{"compound": "L12 PdAu3", "space_group": "Pm-3m", "system": "neutral Pd vacancy, 32-atom cell, Pd-rich", "method": "DFT-PBE", "E_form [eV]": 0.75}
{"compound": "TiTaCN", "space_group": "R3m, #160", "system": "neutral Ti-site vacancy (V_Ti), 28-atom cell", "method": "r²SCAN+SOC", "density of states within about 0.4 eV of the Fermi energy [states/eV per atom]": 0.247}
{"compound": "MgAl2", "system": "(0001) film, about 7 Å thick ({111} on the underlying cubic axes), with Tl for the outermost Al", "method": "DFT-PBEsol", "density of states within about 0.2 eV of the Fermi energy [states/eV per atom]": 0.423}
{"compound": "NbS2", "space_group": "P-3m1, #164", "system": "sheet, 1 layer", "method": "rSCAN", "WF [eV]": 5.50}
{"compound": "Si", "system": "(111) face, 15.7 Å film, hydrogen-capped", "method": "HSEsol", "calculated VBM–CBM gap [eV]": 1.43, "lab value": "bulk Si (Fd-3m): band gap 1.11 eV (300 K)"}
{"compound": "Zn2SSe", "space_group": "P-4m2, #115", "system": "neutral S antisite on the Se site (S_Se), 32-atom cell", "method": "DFT-PBE", "average outward displacement of the defect's nearest neighbors [Å]": -0.088, "largest displacement of a host atom [Å]": 0.088}
{"compound": "NaAg2", "space_group": "Fd-3m, #227", "system": "neutral Na-site vacancy (V_Na), 24-atom cell", "method": "DFT (LDA)", "density of states within about 0.4 eV of the Fermi energy [states/eV per atom]": 0.272}
{"compound": "wurtzite MgTe", "space_group": "P63mc, #186", "method": "DFT-PBE", "calculated minimum direct band gap [eV]": 2.393, "lab value": "band gap 3.49 eV (β, wurtzite, direct)"}
{"compound": "WMoN2", "space_group": "P-3m1, #164", "method": "DFT-PBEsol", "bulk modulus B [GPa]": 397}
{"compound": "CdI2-type SnSe2", "system": "sheet, 2 layers", "method": "r²SCAN+rVV10", "conduction band minimum below the vacuum level [eV]": 5.34, "lab value": "SnSe2 (P-3m1): electron affinity 5.18 eV (n-type)"}
{"compound": "ZrAlN2", "space_group": "P-3m1, #164", "method": "BLYP", "density of states within about 0.2 eV of the Fermi energy [states/eV per atom]": 0.254, "avg. Fermi velocity v_F [10⁵ m/s]": 6.742}
{"compound": "L11 CoPt", "space_group": "R-3m", "system": "(11-20) surface, 5.3 Å film", "method": "DFT-PBEsol", "net spin moment [Bohr magnetons per atom]": 1.16}
{"compound": "Al5PAs4", "space_group": "I-4", "method": "SevenNet-0 (machine-learned potential)", "average volume per atom [Å³/atom]": 22.9}
{"compound": "Pd2SiGe", "space_group": "Pmc21, #26", "system": "(010) face, 12.3 Å film", "method": "DFT-PBEsol", "WF [eV]": 4.37}
{"compound": "CrPS4", "space_group": "C2/m, #12", "system": "sheet, 2 layers", "method": "rev-vdW-DF2", "effective mass of electrons [mₑ]": 0.88}
{"compound": "MnP-type NiSi", "system": "Sn on the Si site (Sn_Si), 1 in 16", "method": "MACE-MPA-0 (machine-learned potential)", "energy of substitution [eV]": 1.27}